Calculated properties

r2SCAN+rVV10 predicts that Cr_V in HfVF6 (space group #225) (on 1 of 4 sublattice sites) (remark: doubtful: the cell's symmetry or starting geometry may have kept it from a lower structure) has a calculated E_LUMO − E_HOMO of 0.000 eV.

r2SCAN+rVV10 gives a neutral Te interstitial in Pd2Te3Se (space group P21) (24-atom cell) a calculated E_LUMO − E_HOMO of 0.000 eV.

HSE06 gives Lu_Ba (site 1 of 2) in Ba2ZnO3 (space group #15) (on 1 of 8 sublattice sites) a calculated E_LUMO − E_HOMO of 0.000 eV.

r²SCAN predicts that N substituting for O in Ba3SnO (space group Imma) (1 in 6) has a calculated E_LUMO − E_HOMO of 0.000 eV.

HSE06+D3(BJ) predicts that I_Se (site 3 of 5) in HfSn4Se10 (space group #164) (on 1 of 30 sublattice sites) has a calculated E_LUMO − E_HOMO of 0.000 eV.

HSE06 gives Bi substituting for S (4-fold site) in Li5PS4Cl2 (space group Amm2) (6.25% Bi) (remark: doubtful) a calculated E_LUMO − E_HOMO of 1.134 eV and a M_tot per cell of 1 μ_B.

HSE06 gives a neutral Li interstitial in CdGa4Bi4S (space group Cm) (30-atom cell) a calculated E_LUMO − E_HOMO of 0.000 eV.

HSE06 gives Ti_La in lanthanum vanadate (LaVO4) (space group #14) (on 1 of 4 sublattice sites) a calculated E_LUMO − E_HOMO of 2.364 eV, a M_tot per cell of 1 μ_B and a maximum local spin moment of 0.750 μ_B.

HSE06 predicts that neutral Vac_U in Ba2CaUO6 (space group #14) (cell size N_atoms = 40) has a calculated E_LUMO − E_HOMO of 2.318 eV, a M_tot per cell of 6 μ_B and a maximum local spin moment of 0.967 μ_B.

sX-LDA predicts that In4GaBAs6 (space group P1) has a calculated E_LUMO − E_HOMO of 0.037 eV.

PBEsol gives neutral Si_i in Ge7Si5 (space group #6) (cell size N_atoms = 24) a calculated E_LUMO − E_HOMO of 0.000 eV.

SG4 gives Au_In in chalcopyrite silver indium sulfide (space group #122) (on 1 of 8 sublattice sites) a calculated E_LUMO − E_HOMO of 0.000 eV.

r2SCAN+SOC gives Ti4PdS8 (space group #119) a calculated E_LUMO − E_HOMO of 0.000 eV.

r2SCAN+rVV10 gives Pt substituting for Ni in ScNi2B (space group P3212) (1 in 18) a calculated E_LUMO − E_HOMO of 0.000 eV.

PBEsol gives C_Zn in Cu2ZnGeTe4 (space group #121) (on 1 of 4 sublattice sites) a calculated E_LUMO − E_HOMO of 0.000 eV.

LDA gives In3PAs2 (space group P21) a calculated E_LUMO − E_HOMO of 0.027 eV.

HSE06 gives Sn_Ge in BaAu2GeTe4 (space group #23) (on 1 of 4 sublattice sites) a calculated E_LUMO − E_HOMO of 0.478 eV.

r²SCAN predicts that Zr2NiS4 (space group #8) has a calculated E_LUMO − E_HOMO of 0.184 eV.

r²SCAN predicts that Bi substituting for Se (next to 2 Pb and 4 Sn) in PbSnSe2 (space group P-1) (1 in 12) has a calculated E_LUMO − E_HOMO of 0.000 eV.

SCAN+rVV10 predicts that Si_Ga (site 3 of 3) in ordered In0.625Ga0.375Sb (space group #1) (on 1 of 6 sublattice sites) has a calculated E_LUMO − E_HOMO of 0.000 eV.

DD-RSH-CAM gives Ag_Zn (site 1 of 2) in BeZn3O4 (space group #31) (on 1 of 12 sublattice sites) a calculated E_LUMO − E_HOMO of 2.666 eV, a M_tot per cell of 1 μ_B and a maximum local spin moment of 0.472 μ_B.

r²SCAN predicts that Ni_Sb (3-fold site) in Sb4Te3 (space group #166) (on 1 of 16 sublattice sites) has a calculated E_LUMO − E_HOMO of 0.000 eV.

optB88-vdW predicts that Re_Pt (site 2 of 3) in platinum(II) sulfide (PtS) (space group #84) (on 1 of 16 sublattice sites) has a calculated E_LUMO − E_HOMO of 0.000 eV.

PBEsol predicts that Ge_Sb (site 1 of 6) in In3Ga4AsSb6 (space group #8) (on 1 of 18 sublattice sites) has a calculated E_LUMO − E_HOMO of 0.000 eV.

HSE06 gives neutral Pt_Ag (8-fold site) in Ag3PtF7 (space group #8) (cell size N_atoms = 33) a calculated E_LUMO − E_HOMO of 0.891 eV, a M_tot per cell of 1 μ_B and a maximum local spin moment of 0.590 μ_B.

r2SCAN+rVV10 gives Fe substituting for Sb (site 2 of 3) in SbTe (space group P-3m1) (1 in 24) (remark: doubtful: the moment doesn't fit the electron count, so bands are partly filled on this k-mesh) a calculated E_LUMO − E_HOMO of 0.000 eV.

PBEsol gives ordered Cd0.5Hg0.5S0.25Te0.75 (space group #1) a calculated E_LUMO − E_HOMO of 0.000 eV.

HSE06 gives F_O in Fr2NiO2 (space group #139) (on 1 of 10 sublattice sites) a calculated E_LUMO − E_HOMO of 2.508 eV, a M_tot per cell of 9 μ_B and a maximum local spin moment of 1.410 μ_B.

optB88-vdW gives Tl_Hg in Mg3HgZn2Te6 (space group #156) (on 1 of 4 sublattice sites) (remark: doubtful: the moment doesn't fit the electron count, so bands are partly filled on this k-mesh) a calculated E_LUMO − E_HOMO of 0.000 eV.

HSE06 gives Cu substituting for Pt in BaPtTe (space group P63/mmc) (1 in 8) a calculated E_LUMO − E_HOMO of 0.000 eV.

HSE06+D3(BJ) predicts that Bi_Se (3-fold site) in TiSe5 (space group #63) (with 5% bismuth) has a calculated E_LUMO − E_HOMO of 0.000 eV.

PBEsol predicts that K_Ba in Ba2OsInO6 (space group #225) (on 1 of 6 sublattice sites) (remark: not the ground state) has a calculated E_LUMO − E_HOMO of 0.000 eV.